Compound, Symmetry, Case, Theory, Computed bandgap [eV], lab value
bismite (bismuth(III) oxide), -, "+2% [100] uniaxial strain, lateral dimensions fixed", hybrid DFT (HSE06), 3.29, unstrained Bi2O3 (P21/c): band gap = 2.9 eV
Ti2MnIr2PdAl2, "P-4m2, No. 115", +2.4% (001) biaxial strain, hybrid DFT (HSE06), 0.00, -